{"formula": "amorphous SiO2 with 4.1 OH per nm²", "case": "etch step (*O)2Si(OH)2 + H2O(g) → (*O)Si(OH)3 + *OH (H2O breaking the Si-O back bond), at a site where one Si atom starts bonded to O at 1.60, O at 1.63, O at 1.64, O at 1.64 Å, 1.45 nm² cell", "xc": "transition-state theory on ωB97M-V//r2SCAN+rVV10", "remark": "r2SCAN+rVV10 missed its lab check on barriers; a higher saddle may lie on the way; one patch of a glass that a learned potential made; one site of one small amorphous model; the surface is metastable, as it has a lower form", "log10 of the rate of crossing the barrier in s⁻¹ (from the gas at 1 Torr, per free site, 25 °C)": -11.1, "log10 of the rate of crossing the barrier in s⁻¹ (from the gas at 1 Torr, per free site, 250 °C)": -5.6, "log10 of the rate of crossing the barrier in s⁻¹ (from the gas at 1 Torr, per free site, 600 °C)": -2.5, "log10 of the rate constant of crossing the barrier in s⁻¹ (from the adsorbed state, 25 °C)": -9.7, "log10 of the rate constant of crossing the barrier in s⁻¹ (from the adsorbed state, 250 °C)": -0.4, "log10 of the rate constant of crossing the barrier in s⁻¹ (from the adsorbed state, 600 °C)": 4.5}
{"formula": "fluorinated (1̄11) surface of monoclinic HfO₂ with 18.3 F atoms per nm²", "case": "etch step *HfF4 + HF(g) → *HfF4-F + H (on 1 O) (HF splitting its H-F bond), at a site where one Hf atom starts bonded to O at 1.96, O at 1.98, O at 2.22, F at 2.01, F at 2.05, F at 2.14, F at 2.34 Å, 1.31 nm² cell", "xc": "transition-state theory on RPBE//r2SCAN+rVV10", "remark": "not checked against measurements; the surface is metastable, as it has a lower form", "log10 of the rate of crossing the barrier in s⁻¹ (from the gas at 1 Torr, per free site, 25 °C)": -21.9, "log10 of the rate of crossing the barrier in s⁻¹ (from the gas at 1 Torr, per free site, 250 °C)": -11.7, "log10 of the rate of crossing the barrier in s⁻¹ (from the gas at 1 Torr, per free site, 600 °C)": -6.1}
{"formula": "Cl-covered Ge(110)", "case": "reaction GeH4(g) + Cl* → GeH3* + HCl(g) (exchange with a surface group; the two bonds swap partners) at a surface Ge atom, 1.36 nm² cell", "xc": "transition-state theory on RPBE//r2SCAN+rVV10", "remark": "not checked against measurements; includes the strain of a crowded layer", "log10 of the rate of crossing the barrier in s⁻¹ (from the gas at 1 Torr, per free site, 300 °C)": -24.9, "log10 of the rate of crossing the barrier in s⁻¹ (from the gas at 1 Torr, per free site, 400 °C)": -20.7, "log10 of the rate of crossing the barrier in s⁻¹ (from the gas at 1 Torr, per free site, 500 °C)": -17.6}
{"formula": "bare (110) facet of RuAl", "case": "etch step CHF3(g) → CHF2 (on 2 Ru) + F (on 1 Al and 1 Ru) (CHF3 breaking its C-F bond), 1.00 nm² cell", "xc": "transition-state theory on RPBE//r2SCAN+rVV10", "remark": "not checked against measurements; a lower path may exist; its electronic state is in doubt; r2SCAN+rVV10's magnetism here may be an artefact", "log10 of the rate of crossing the barrier in s⁻¹ (from the gas at 1 Torr, per free site, 25 °C)": -22.5, "log10 of the rate of crossing the barrier in s⁻¹ (from the gas at 1 Torr, per free site, 250 °C)": -11.3, "log10 of the rate of crossing the barrier in s⁻¹ (from the gas at 1 Torr, per free site, 600 °C)": -5.0}
{"formula": "clean (001) surface of GaAs in the c(4×4)β structure", "case": "reaction H2S(g) → SH* + H* (dissociative adsorption) at the two atoms of one dimer (bare As and bare As), the dimer is the middle one of its block, 1.28 nm² cell", "xc": "transition-state theory on RPBE//r2SCAN+rVV10", "remark": "r2SCAN+rVV10 missed its lab check on barriers", "log10 of the rate of crossing the barrier in s⁻¹ (from the gas at 1 Torr, per free site, 400 °C)": -8.6, "log10 of the rate of crossing the barrier in s⁻¹ (from the gas at 1 Torr, per free site, 550 °C)": -6.5, "log10 of the rate of crossing the barrier in s⁻¹ (from the gas at 1 Torr, per free site, 700 °C)": -5.0}
{"formula": "β-Si₃N₄(0001) surface with 6.0 NH₂/nm² and 6.0 NH/nm²", "case": "reaction N-SiH2Cl* + NH2 → N-SiHCl* + NH3 (hydrogen abstraction by a radical; following N-H* + SiH2Cl2 → N-SiH2Cl* + HCl; the grafted Si is bonded to one NH of the surface), 1.50 nm² cell", "xc": "transition-state theory on RPBE//r2SCAN+rVV10", "remark": "not checked against measurements", "log10 of the rate of crossing the barrier in s⁻¹ (from the gas at 1 Torr, per free site, 100 °C)": 2.6, "log10 of the rate of crossing the barrier in s⁻¹ (from the gas at 1 Torr, per free site, 200 °C)": 2.7, "log10 of the rate of crossing the barrier in s⁻¹ (from the gas at 1 Torr, per free site, 300 °C)": 2.9, "log10 of the rate of crossing the barrier in s⁻¹ (from the gas at 1 Torr, per free site, 400 °C)": 3.0}
{"formula": "unpassivated GaN(101̄0) surface", "case": "etch step *Ga + *NH2 + HF(g) → *Ga-F + NH3(g) (HF turning NH2 into NH3; once the site has reacted with 2 HF), 0.99 nm² cell", "xc": "transition-state theory on HSE06-D3(BJ)//r2SCAN+rVV10", "remark": "not checked against measurements; the products lie above the transition state", "log10 of the rate of crossing the barrier in s⁻¹ (from the gas at 1 Torr, per free site, 250 °C)": -5.9, "log10 of the rate of crossing the barrier in s⁻¹ (from the gas at 1 Torr, per free site, 600 °C)": -2.3, "log10 of the rate constant of crossing the barrier in s⁻¹ (from the adsorbed state, 25 °C)": -16.2, "log10 of the rate constant of crossing the barrier in s⁻¹ (from the adsorbed state, 250 °C)": -3.4, "log10 of the rate constant of crossing the barrier in s⁻¹ (from the adsorbed state, 600 °C)": 3.4}
{"formula": "chlorine-terminated Si(001)-2×1 surface, in-plane strain +1.5% (positive = tensile)", "case": "reaction H2(g) + Cl* → H* + HCl(g) (exchange with a surface group; the two bonds swap partners) at a surface Si atom, 2.44 nm² cell", "xc": "transition-state theory on rev-vdW-DF2//r2SCAN+rVV10", "remark": "not checked against measurements", "log10 of the rate of crossing the barrier in s⁻¹ (from the gas at 1 Torr, per free site, 400 °C)": -9.8, "log10 of the rate of crossing the barrier in s⁻¹ (from the gas at 1 Torr, per free site, 600 °C)": -6.6, "log10 of the rate of crossing the barrier in s⁻¹ (from the gas at 1 Torr, per free site, 800 °C)": -4.5, "log10 of the rate of crossing the barrier in s⁻¹ (from the gas at 1 Torr, per free site, 1000 °C)": -3.1}
{"formula": "H-covered AlN(0001)", "case": "reaction Al(CH3)3(g) + H* → Al(CH3)2* + CH4(g) (exchange with a surface group; the molecule's C atom bonds to the surface group's H atom, and the rest of the molecule stays on the surface) at a surface Al atom, H on three top atoms in four, 1.00 nm² cell", "xc": "transition-state theory on r2SCAN+rVV10", "remark": "not checked against measurements; other bonds change too", "log10 of the rate of crossing the barrier in s⁻¹ (from the gas at 1 Torr, per free site, 1100 °C)": -0.9, "log10 of the rate of crossing the barrier in s⁻¹ (from the gas at 1 Torr, per free site, 1350 °C)": -0.8, "log10 of the rate of crossing the barrier in s⁻¹ (from the gas at 1 Torr, per free site, 1600 °C)": -0.7}
{"formula": "amorphous Si₂N₂O with 1.7 × 10¹⁴ NH₂/cm², 3.4 × 10¹⁴ OH/cm² and 3.4 × 10¹⁴ NH/cm²", "case": "etch step (*NH)2(*O)Si(OH) + HCl(g) → (*NH)(*O)SiCl(OH) + *NH2 (HCl breaking the Si-N back bond), at the Si that starts bonded to O at 1.62, O at 1.66, N at 1.70 and N at 1.73 Å, whose 1.73 Å bond breaks, 1.18 nm² cell", "xc": "transition-state theory on HSE06-D3(BJ)//r2SCAN+rVV10", "remark": "r2SCAN+rVV10 missed its lab check on barriers; a higher saddle may lie on the way; its edge-sharing tetrahedra may be unusually reactive; one patch of a glass that a learned potential made; one site of one small amorphous model; the saddle covers only a later part of the step; the surface is metastable, as it has a lower form", "log10 of the rate of crossing the barrier in s⁻¹ (from the gas at 1 Torr, per free site, 250 °C)": 0.2, "log10 of the rate of crossing the barrier in s⁻¹ (from the gas at 1 Torr, per free site, 600 °C)": 1.0}
{"formula": "clean α-MoO₃(010) surface", "case": "ligand transfer O* + NbF5 → O-NbF4* + F*, which hands F to a top Mo atom (originally bonded to 6 O), 1.29 nm² cell", "xc": "transition-state theory on rev-vdW-DF2//r2SCAN+rVV10", "remark": "not checked against measurements; a higher saddle may lie on the way; a lower path may exist; the slab may be too thin", "log10 of the rate of crossing the barrier in s⁻¹ (from the gas at 1 Torr, per free site, 150 °C)": -7.5, "log10 of the rate of crossing the barrier in s⁻¹ (from the gas at 1 Torr, per free site, 250 °C)": -6.1, "log10 of the rate of crossing the barrier in s⁻¹ (from the gas at 1 Torr, per free site, 350 °C)": -5.1, "log10 of the rate constant of crossing the barrier in s⁻¹ (from the adsorbed state, 150 °C)": -0.5, "log10 of the rate constant of crossing the barrier in s⁻¹ (from the adsorbed state, 250 °C)": 1.8, "log10 of the rate constant of crossing the barrier in s⁻¹ (from the adsorbed state, 350 °C)": 3.4}
{"formula": "hydroxylated monoclinic-phase ZrO₂ (1̄11), bridging OH site density 4.5 per nm²", "case": "reaction O-Zr(C5H5)(NMe2)2* + O3 → O-Zr(NMe2)2(C5H5O3)* (oxidant's insertion; following O-H* + ZrCp(NMe2)3 → O-Zr(C5H5)(NMe2)2* + HNMe2; the grafted Zr is bonded to two O of the surface), 1.33 nm² cell", "xc": "transition-state theory on RPBE//r2SCAN+rVV10", "remark": "not checked against measurements; a higher saddle may lie on the way; one determinant describes ozone poorly", "log10 of the rate of crossing the barrier in s⁻¹ (from the gas at 1 Torr, per free site, 200 °C)": -3.7, "log10 of the rate of crossing the barrier in s⁻¹ (from the gas at 1 Torr, per free site, 300 °C)": -2.7, "log10 of the rate of crossing the barrier in s⁻¹ (from the gas at 1 Torr, per free site, 400 °C)": -2.0}